Simulation summary

| Formula | Symmetry | Method | Result |
|---|---|---|---|
| Tl5Se2I | I4/mcm | DFT-PBE | valence-band DOS effective mass 0.595 m_0; energy separation to the next band at the valence band maximum 0.11 eV |
| ZnGeTeO6 | P312 | DFT-PBE | valence-band DOS effective mass 12.354 m_0; energy separation to the next band at the valence band maximum 0.45 eV |
| NaPb4CuTe5 | I-4 | DFT-r2SCAN | valence-band DOS effective mass 1.206 m_0; energy separation to the next band at the valence band maximum 0.35 eV; conduction-band complexity factor 5.0 |
| wurtzite BP | P63mc | DFT-r2SCAN | valence-band DOS effective mass 0.674 m_0; energy separation to the next band at the valence band maximum 0.00 eV |
| LiCuHfSe3 | Cmc21 | DFT-r2SCAN | valence-band DOS effective mass 1.88 m_0; energy separation to the next band at the valence band maximum 0.25 eV; minimum VB1–VB2 splitting over states near the VBM 0.09 eV; limited DOS effective mass of electrons 1.17 m_0 |
| LiSrSb | P-6m2 | DFT-r2SCAN | valence-band DOS effective mass 1.48 m_0; energy separation to the next band at the valence band maximum 0.00 eV |
| In6Te2Se7 | P31m | DFT-PBE | valence-band DOS effective mass 7.57 m_0; energy separation to the next band at the valence band maximum 0.00 eV; minimum VB1–VB2 splitting over states near the VBM 0.00 eV; mean in-plane effective mass of holes mh* 1.14 m_0 |